Computed values

Crystal, System, Functional, Hole effective mass m_h* harmonically averaged over directions [m_0], Energy difference ΔE with respect to the unstrained lattice [meV atom⁻¹], Average in-plane stress (σ_xx + σ_yy)/2 (tensile > 0) [GPa]
zircon (ZrSiO₄), "biaxially strained by +1.5% in the (001) plane, cell otherwise fixed", DFT-PBEsol, 2.250, 6.292, 6.387